Computed values

## Hf3Zn3N in Fd-3m
r²SCAN results
formation enthalpy: -0.80 eV per atom

## Pb2HF10P in P-1
r²SCAN and r²SCAN+rVV10 results
maximum polar LO phonon wavenumber: 1625 cm^-1

## Li3GaN2 in Ia-3
r²SCAN results
nearest-neighbour bond length d(Ga–N): 1.95 Å
nearest-neighbour bond length d(Li–N): 2.06 Å

## CuLaBaTe2Se in Cmcm
r²SCAN+rVV10 results
maximum phonon frequency: 205 cm^-1
highest zone-center longitudinal optical phonon frequency: 205 cm^-1
average phonon wavenumber: 102 cm^-1
Debye temperature from the mean phonon frequency: 195 K
largest frequency gap in the phonon band structure: 0 cm^-1
vibrational energy at 0 K: 18.9 meV per atom

## palladium selenite in P21/m, temp. 600 K
r²SCAN+rVV10 results
κL along a: 5.3 W/m·K
κph ∥ b: 5.0 W/m·K
c-axis lattice thermal conductivity: 1.6 W/m·K

## Na2TiGeO5 in P4/nmm, holes
HSE06 + spin-orbit coupling results
thermopower at 300 K for a doping level of 1e+18 cm⁻³: 678 μV/K
thermopower at 300 K for a doping level of 1e+19 cm⁻³: 480 μV/K
thermopower at 300 K for a doping level of 1e+20 cm⁻³: 282 μV/K
thermopower at 300 K for a doping level of 1e+21 cm⁻³: 93 μV/K

## VBa2N3 in Cmce, temp. 300 K
r²SCAN results
median phonon group velocity (heat-carrying modes, κ_max direction): 2.2 km/s
median lifetime of the phonons responsible for heat conduction along the easiest heat-flow direction: 1.6 ps

## scheelite-type silver perrhenate, conduction electrons
HSE06 + spin-orbit coupling results
maximum power factor divided by relaxation time at 300 K: 8.6 ×10¹⁰ W/(m K² s)
maximum power factor divided by relaxation time at 600 K: 19 ×10¹⁰ W/(m K² s)
maximum power factor divided by relaxation time at 900 K: 28 ×10¹⁰ W/(m K² s)

## quartz-type BPO4 in P3121, holes
HSE06 + spin-orbit coupling results
thermopower at 900 K for a doping level of 1e+18 cm⁻³: 872 μV/K
thermopower at 900 K for a doping level of 1e+19 cm⁻³: 674 μV/K
thermopower at 900 K for a doping level of 1e+20 cm⁻³: 476 μV/K
thermopower at 900 K for a doping level of 1e+21 cm⁻³: 278 μV/K

## ErNaCl4 in P2/c
r²SCAN+rVV10 results
rms atomic displacement of sodium per Cartesian direction at 298 K: 0.166 Å
rms atomic displacement of erbium per Cartesian direction at 298 K: 0.130 Å
rms atomic displacement of chlorine per Cartesian direction at 298 K: 0.165 Å

## NiCo7Si16 in Fm-3m, XPS Co 2p signal, reference: CoTe2, in space group 164
r²SCAN results
core-electron binding energy (CEBE) measured from the Fermi level: 778.56 eV
core-level ΔEb: 0.50 eV
initial-state core-level shift: 0.35 eV
final-state contribution to the core-level shift: 0.14 eV

## ZnGaAsS in R3m
r²SCAN + spin-orbit coupling results
Seebeck coefficient at zero doping and T = 900 K: -389 μV/K

## monoclinic sodium antimony disulfide
r²SCAN results
vibrational free energy F_vib at T = 50 K: 30 meV per atom
vibrational free energy F_vib at T = 100 K: 25 meV per atom
vibrational free energy F_vib at T = 200 K: 4 meV per atom
vibrational free energy F_vib at T = 298 K: -28 meV per atom
vibrational free energy F_vib at T = 600 K: -168 meV per atom
vibrational free energy F_vib at T = 1000 K: -413 meV per atom

## mercury tetraborate in Pmn21
r²SCAN results
specific heat at constant volume at 298 K: 0.431 kJ/(kg K)

## Ba4SrAu2O8 in I4/mmm
r²SCAN + spin-orbit coupling results
undoped thermopower at 900 K with ∇T along a: -694 μV/K
intrinsic c-axis thermopower at 900 K: 278 μV/K

## Bi3O2Se3 in I4/mmm, valence-band holes
r²SCAN + spin-orbit coupling results
remark: The undoped crystal's own electrons and holes change the coefficient by 10 μV/K or more up to 10¹⁹ per cm³ at 300 K, up to 10²⁰ at 600 K and up to 10²⁰ at 900 K, and the second set's often at heavier doping and lower temperature too. Those values, of which some even have their sign reversed, hang on the gap, and on giving electrons and holes the same relaxation time. r2SCAN usually makes a gap too narrow. HSE06 gives these bands a gap of 0.38 eV
thermopower at 600 K for a doping level of 1e+18 cm⁻³: -141 μV/K
thermopower at 600 K for a doping level of 1e+19 cm⁻³: -121 μV/K
thermopower at 600 K for a doping level of 1e+20 cm⁻³: 145 μV/K
thermopower at 600 K for a doping level of 1e+21 cm⁻³: 111 μV/K

## VBaN2 in Cmce
r²SCAN results
maximum polar LO phonon wavenumber: 840 cm^-1

## Hg2MgTe3 in Cc
r²SCAN+rVV10 and r²SCAN results
stiffness coefficient c11: 62.2 GPa
stiffness coefficient c12: 32.4 GPa
stiffness coefficient c13: 28.9 GPa
stiffness coefficient c22: 62.6 GPa
stiffness coefficient c23: 29.0 GPa
stiffness coefficient c33: 67.4 GPa

## GePO3F in P21/c, temp. 300 K
r²SCAN+rVV10 results
intragrain lattice thermal conductivity along a for a grain size of 100 nm: 2.1 W/m·K
lattice thermal conductivity along the b axis within a single 100 nm grain: 0.86 W/m·K
intragrain lattice thermal conductivity along c for a grain size of 100 nm: 1.1 W/m·K

## beta-V3S, XPS V 2p signal, reference: vanadium, in space group 229
r²SCAN results
core-electron binding energy (CEBE) measured from the Fermi level: 512.64 eV
core-level ΔEb: 0.54 eV
initial-state core-level shift: 0.51 eV
final-state contribution to the core-level shift: 0.03 eV

## In2TiO5 in Pnma, holes
r²SCAN + spin-orbit coupling results
remark: The holes are so heavy that they may hop rather than move in bands, which the calculation assumes
thermopower at 900 K for a doping level of 1e+18 cm⁻³: 904 μV/K
thermopower at 900 K for a doping level of 1e+19 cm⁻³: 706 μV/K
thermopower at 900 K for a doping level of 1e+20 cm⁻³: 508 μV/K
thermopower at 900 K for a doping level of 1e+21 cm⁻³: 310 μV/K

## manganic phosphate in C2/c, temp. 300 K
r²SCAN+U results
median group velocity vg of the heat carriers in the most thermally resistive direction: 2.0 km/s
median lifetime of phonons carrying heat along the worst-conducting direction: 6.1 ps

## HgCdTe2 in P-4m2
r²SCAN+rVV10 results
specific heat at constant volume at 298 K: 0.172 kJ/(kg K)

## cadmium hypophosphite in C2/c
HSE results
clamped-ion dielectric permittivity ε(∞): 2.66
refractive index (RI): 1.63
birefringence δ: 0.044
below-bandgap Fresnel reflectance: 0.058
αel: 11.0 Å³ per formula unit

## CrAgTeO6 in Cc
r²SCAN and HSE06 results
strongest IR peak position: 448 cm^-1
integrated IR intensity (strongest peak): 1350 km/mol
sum of IR intensities: 8016 km/mol
maximum polar LO phonon wavenumber: 725 cm^-1

## AuOF in R-3
r²SCAN results
εs: 5.0

## Na2W4O13 in C2/m
HSE results
clamped-ion dielectric permittivity ε(∞): 4.07
refractive index (RI): 2.02
birefringence δ: 0.473
below-bandgap Fresnel reflectance: 0.114
αel: 31.5 Å³ per formula unit

## SrGeO4H2 in I-42d
r²SCAN results
ΔE_hull: 16 meV per atom
cohesive energy (E_coh): 4.68 eV per atom
density ρ: 4.16 g cm⁻³

## zircon-type cerium(IV) silicate, temp. 600 K
r²SCAN results
3rd-order/2nd-order force ratio in percent for thermal displacements with classical statistics: 20
four-phonon share of heat-carrying phonon scattering in per cent: 10
percentage contribution of tunneling to thermal conductivity: 9

## Zn2SiO5 in Imm2, electrons
HSE06 + spin-orbit coupling results
thermopower at 900 K for a doping level of 1e+18 cm⁻³: -553 μV/K
thermopower at 900 K for a doping level of 1e+19 cm⁻³: -356 μV/K
thermopower at 900 K for a doping level of 1e+20 cm⁻³: -171 μV/K

## silver monofluoride in P63/mmc
HSE06 + spin-orbit coupling results
conductivity-to-relaxation-time ratio (undoped, a direction, 900 K): 0.0021 ×10¹⁸ per Ω m s
undoped electrical conductivity over relaxation time along the c axis at 900 K: 0.0029 ×10¹⁸ per Ω m s

## PdBaS2 in Cmcm
HSE06 + spin-orbit coupling results
intrinsic carrier conc. (T = 600 K): 1.3e+15 per cm³
intrinsic carrier conc. (T = 900 K): 1.2e+17 per cm³